Simulation summary

| formula | space group | case | method | result |
|---|---|---|---|---|
| Ti2PdNiSi4 | Pm | W substitutional on Ti (W_Ti) (7-fold site), 1 in 8 | optPBE-vdW | density of states within about 0.4 eV of the Fermi level 0.460 states/eV per atom |
| Nb3Ru4Ga | R-3m | Pd substitutional on Ru (Pd_Ru) (next to 3 Ga, 5 Nb and 6 Ru), 25% Pd | HISS | density of states within about 0.4 eV of the Fermi level 0.370 states/eV per atom |
| Hf2Mn3Ge4 | Fmmm | - | PBEsol | density of states within about 0.4 eV of the Fermi level 0.508 states/eV per atom; spin polarisation near the Fermi level 11.71 %; largest spin moment on one atom 2.007 μB |
| Zr2CuTe4 | I4_1/amd | Li substitutional on Cu (Li_Cu), 1 in 4 | SG4 | density of states within about 0.4 eV of the Fermi level 0.463 states/eV per atom |